## GaAl₃N₃Sb [P3m1]
rVV10 results
density of states within about 0.2 eV of the Fermi energy: 0.150 states/eV per atom
C11: 226.0 GPa
C12: 86.68 GPa
C13: 15.86 GPa
C33: 70.65 GPa
C44: -15.18 GPa

## HfRh₂Cu [P4/mmm]
HSE06 results
density of states within about 0.2 eV of the Fermi energy: 0.445 states/eV per atom
mean Fermi velocity ⟨v_F⟩: 5.003 10⁵ m/s
Voigt–Reuss–Hill shear modulus: 92.29 GPa
isotropic Young's modulus in the Voigt–Reuss–Hill (VRH) scheme: 240.5 GPa
C11: 294.2 GPa
C12: 139.5 GPa

## BaSrAg₂P₂ [P-3m1], -2.4% biaxial strain in the (0001) plane
r2SCAN results
average volume per atom: 23.9 A^3/atom

## NbCo₂B₄ [Immm]
r2SCAN+rVV10 results
average volume per atom: 8.3 A^3/atom

## Ti3GaN [Pm-3m]
HSE06 results
calculated bandgap: 0.00 eV

## CaAuLi [Imm2], at 1.5 GPa
r2SCAN results
average volume per atom: 21.2 A^3/atom

## Zn₄Si [Cmmm]
r2SCAN results
average volume per atom: 15.8 A^3/atom

## Fe₂RuZn₃ [P4/mmm]
HSE06 results
remark: doubtful: the cell isn't fully relaxed
heat of formation: 0.04 eV atom⁻¹